Computed values

| Compound | Space group | Method | Remark | Result | lab value |
|---|---|---|---|---|---|
| PbGe2Br6 | C2/m | LAK | - | hole conductivity effective mass (directional harmonic mean) 5.553 m_e | - |
| cubic PbPdTi | F-43m | r²SCAN | - | hole conductivity effective mass (directional harmonic mean) 0.794 m_e; Hill-averaged shear modulus GH 40.83 GPa; VRH Young's modulus 109.9 GPa; elastic stiffness coefficient c11 161.7 GPa; elastic stiffness coefficient c12 97.72 GPa | - |
| tetragonal Ba2GeSiN4 | I-4 | optB88-vdW | - | hole conductivity effective mass (directional harmonic mean) 1.167 m_e | - |
| trigonal KRb2At3 | P-3m1 | r2SCAN+SOC | - | hole conductivity effective mass (directional harmonic mean) 0.713 m_e | - |
| tetragonal Tl4LiF5 | I4/m | PBEsol | - | hole conductivity effective mass (directional harmonic mean) 1.326 m_e; Hill-averaged shear modulus GH 12.08 GPa; VRH Young's modulus 30.99 GPa; elastic stiffness coefficient c11 31.28 GPa; elastic stiffness coefficient c12 13.81 GPa | - |
| cubic Zn2KRbF6 | Fm-3m | mBJ | doubtful | hole conductivity effective mass (directional harmonic mean) 1.422 m_e | - |
| cubic In2PdF6 | Fm-3m | LDA | - | hole conductivity effective mass (directional harmonic mean) 1.457 m_e; Hill-averaged shear modulus GH 5.78 GPa; VRH Young's modulus 16.35 GPa; elastic stiffness coefficient c11 41.18 GPa; elastic stiffness coefficient c12 26.40 GPa | - |
| hexagonal LuFrS2 | P63/mmc | PBEsol | - | hole conductivity effective mass (directional harmonic mean) 0.512 m_e; Hill-averaged shear modulus GH 28.80 GPa; VRH Young's modulus 71.88 GPa; elastic stiffness coefficient c11 84.21 GPa; elastic stiffness coefficient c12 27.32 GPa | - |
| monoclinic ZnMg3Cd2S6 | Cm | r²SCAN | - | hole conductivity effective mass (directional harmonic mean) 0.622 m_e; maximum zone-centre phonon frequency ω_max of the modelled cell 377.8 cm⁻¹ | - |
| AgInS2O8 | C2/m | HSE06 | doubtful | hole conductivity effective mass (directional harmonic mean) 3.860 m_e | - |
| rhombohedral TiZrHfS6 | R3 | HSE06+D3(BJ) | - | hole conductivity effective mass (directional harmonic mean) 0.537 m_e | - |
| rhombohedral ZrLi2I6 | R-3 | r2SCAN+rVV10+SOC | - | hole conductivity effective mass (directional harmonic mean) 0.579 m_e | - |
| hexagonal AgBa2LiP2 | P-6m2 | mBJ | - | hole conductivity effective mass (directional harmonic mean) 0.239 m_e | - |
| rhombohedral Be3Cd2STe4 | R3m | optPBE-vdW | - | hole conductivity effective mass (directional harmonic mean) 0.383 m_e | - |
| trigonal ZrSb2O6F2 | P-3m1 | AK13 | - | hole conductivity effective mass (directional harmonic mean) 3.708 m_e | - |
| rhombohedral CdB2TiO6 | R-3 | PBEsol | - | hole conductivity effective mass (directional harmonic mean) 1.083 m_e; Hill-averaged shear modulus GH 65.75 GPa; VRH Young's modulus 172.1 GPa; elastic stiffness coefficient c11 324.5 GPa; elastic stiffness coefficient c12 120.8 GPa | - |
| trigonal HgMn2Mg3Te6 | P3m1 | PBEsol | not the ground state; doubtful: the gap is so narrow that the bands may be inverted | hole conductivity effective mass (directional harmonic mean) 0.306 m_e | - |
| cubic HfK2TeO6 | Fm-3m | r²SCAN | doubtful | hole conductivity effective mass (directional harmonic mean) 1.445 m_e | - |
| Co3IrSb4TeSe3 | R3 | MS2 | - | hole conductivity effective mass (directional harmonic mean) 0.306 m_e | - |
| monoclinic AuAgLa2O6 | Pm | vdW-DF3-opt2 | - | hole conductivity effective mass (directional harmonic mean) 2.177 m_e | - |
| tetragonal CuLi2RbS2 | I4/mmm | v2-sregTM | - | hole conductivity effective mass (directional harmonic mean) 1.192 m_e | - |
| monoclinic PbNb2O6 (lead niobate) | C2/m | PBEsol | - | hole conductivity effective mass (directional harmonic mean) 0.721 m_e; Hill-averaged shear modulus GH 43.78 GPa; VRH Young's modulus 113.9 GPa; VRH Poisson's ratio 0.301; vL (polycrystal) 5.001 km/s | PbNb2O6 (Amm2): Young's modulus = 45 GPa (ceramic, approximate, longitudinal direction, ultrasonic frequency), longitudinal speed of sound = 3300 m/s, or 3.3 km/s (poled piezoelectric ceramic) |
| trigonal SnAlSrH | P3m1 | PBEsol | doubtful: two programs disagree under PBEsol | hole conductivity effective mass (directional harmonic mean) 0.699 m_e | - |
| scheelite lutetium orthoniobate | - | PBEsol | - | hole conductivity effective mass (directional harmonic mean) 1.920 m_e | - |